crystal, space group, system, theory, result
LiBaPdSi, "P4/nmm, No. 129", -, r²SCAN, net magnetization 0.0 μB/atom
RbNa2P, "Pmmn, No. 59", -, r2SCAN+rVV10, volume per atom 29 Å^3/atom
DyAu6In, Pmm2, no spin, GGA-PBE, incompressibility 107 GPa
lithium metaborate (LiBO2), "P2_1, No. 4", -, r²SCAN, high-frequency dielectric constant ε∞ (r2SCAN) 2.48
CuMn2Cr2Se6, "R-3, No. 148", -, r²SCAN, ρ_calc 5.77 g/cm³; cohesive energy per atom 3.67 eV/atom; total density of states (TDOS) at EF 0.267 per eV per atom
YbYSc2O6, "P2_1/m, No. 11", -, r²SCAN, largest site-resolved magnetic moment 0.94 μ_B; magnetization 0.10 T; min(E_non-FM) − EFM 0.0 meV per magnetic atom
Na2GeB3, "R-3m, No. 166", -, HSE, computed smallest valence-to-conduction band separation at the same k-point 1.93 eV
xenotime-type europium arsenate, -, -, GGA-PBE, net magnetization 1.0 μB/atom
BaCu6P2, "I4/mmm, No. 139", -, r2SCAN+rVV10, volume per atom 16 Å^3/atom
Na2CuInF7, "Imma, No. 74", -, r²SCAN, net magnetization 0.0 μB/atom
TaWB2O8, "I-4m2, No. 119", -, r²SCAN, formation energy -2.6 eV/atom
Sc3Ti(BO3)4, R32, -, GGA-PBE, ρ_calc 3.38 g/cm³; formation energy ΔEcp relative to the most competing phases 100 meV/atom; cohesive energy per atom 6.83 eV/atom